DFT results

YZrNi2 [Amm2] by PBEsol → formation energy from the elements -0.40 eV per atom
LiCuZnSiS4 [P-421m] by r2SCAN → formation energy from the elements -0.91 eV per atom
TiSn2O4 [P42/mbc] by r2SCAN+rVV10 → formation energy from the elements -2.27 eV per atom
SrCoGe3 [I4mm] by r2SCAN → formation energy from the elements -0.35 eV per atom
carborundum [R3m] by r2SCAN → formation energy from the elements -0.16 eV per atom [expt.: SiC (β, cubic, F-43m): formation enthalpy = -65.3 kJ/mol (298 K)]
RhNbO4 [P-421m] by r2SCAN → formation energy from the elements -2.09 eV per atom
HfFeP [Pnma] by r2SCAN → formation energy from the elements -0.95 eV per atom
Al28SiC20 [R3] by r2SCAN → formation energy from the elements -0.13 eV per atom